α-cristobalite SiO2(101) with 4.9 Q³ silanols/nm², surface O atom (bonded to H and Si, and to Hf of the adsorbate; level with the adsorbate-free surface's top heavy atom) beside the adsorbed product of the step O-Hf(NEtMe)3* + iPrOH → O-Hf(NEtMe)2(OiPr)* + HNEtMe (earlier: Hf(NEtMe)4 binds at O-H and loses NEtMe as HNEtMe), 0.61 nm⁻² coverage / r2SCAN ΔSCF on r2SCAN+rVV10 geometries (remark: its lab check passed, but had no case like this; the product may have lower forms) / oxygen 1s ionisation energy referred to the adsorbate-free surface's vacuum level after calibration against a single measured line 538.79 eV / O 1s binding energy shift relative to the substrate peak 0.82 eV / initial-state contribution to the substrate-referenced oxygen 1s binding-energy shift 0.72 eV / final-state contribution to the O 1s core-level shift relative to the substrate peak 0.10 eV